H diffusion along the Σ5(210)[001] symmetric tilt GB in bcc Mo / r2SCAN (remark: this method missed its lab check) / barrier to interstitial diffusion of H along [001]: 0.29 eV / barrier to interstitial diffusion of H along [1$\bar{2}$0]: 0.78 eV